half-Heusler ScPtSb (space group F-43m) was studied in DFT-LDA, where its atomic volume equals 20.4 Å³/atom.
Within HSE, ZrMg2N2 (space group P-3m1, trigonal) (-1% uniaxial strain parallel to [0001]) is found to have an atomic volume of 13.5 Å³/atom.
Al3Cu4Mo (space group P4/mmm, tetragonal) was studied in HSE, where its atomic volume equals 13.3 Å³/atom.
AlZnPdRh (space group P4mm, tetragonal) (+1.5% uniaxial strain parallel to [110]) was studied in PET-MAD-S 1.6 (machine-learned potential), where its atomic volume equals 13.7 Å³/atom.